Compound  Symmetry  Theory  Result  experimental value
FeVSi  Pnma, no. 62  r2SCAN meta-GGA  energy of formation -0.42 eV/atom  -
LaMoO3  R-3c  r2SCAN+U  energy of formation -2.93 eV/atom  -
Na3BF4I2  I-42m, no. 121  DFT (PBE)  volume 22.7 Å³/atom  -
ZnMn2O4  I41/amd  HSE06 hybrid DFT  computed band gap 3.09 eV  band gap = 1.7 eV (spinel, p-type)